Simulation summary

## gaseous SiI(CH3)3
ωB97X-D3(BJ) results
dipole moment: 2.63 D